We ran r²SCAN on HfZn3Ga3 (space group R-3m) (on the lattice of VZn3Ga3) and found that its basal-plane ρ$_{e}$-ph at 300 K is 13.25 uOhm cm, its phonon-induced electrical resistivity in the c direction at 300 K is 19.35 uOhm cm, its total EPC strength λ is 0.334 and its mean free path of electrons at 300 K is 12.55 nm.